Simulation summary

Hf4MoC5 (R-3m), neutral Hf vacancy (site 2 of 2), 30-atom cell / r²SCAN / mean outward shift of the defect site's first shell of neighbours 0.118 Å / largest shift of a host atom 0.122 Å
TiCaSb2 (#160), Sc(Ca), on 1 of 7 sublattice sites / PET-OMAD-S (machine-learned potential) / substitution energy 0.28 eV